Simulation summary

At the r2SCAN level, a regular C-C bond near the SiO₂/4H-SiC interface (polar faces, model 4) (1.1 Å into the 4H-SiC from interface 1, the Si face, (0001), of 4H-SiC against SiO2, at a site bonded to 1 C + 3 Si) (remark: one site in one model; one charge is only metastable; the defect moves or rebonds away from this site; the same calculation in HSE06 missed its lab check) shows a +2/0 CTL referenced to the 4H-SiC VBM of -0.31 eV and a +1/0 CTL referenced to the 4H-SiC VBM of -1.29 eV.